{"compound": "La3LuCo4Si4", "space_group": "I4mm", "method": "DFT-r2SCAN", "remark": "doubtful: the cell and its end members may not have kept one structure", "energy of mixing from LaCoSi and LuCoSi in the P4/nmm structure [meV/atom]": 21.66}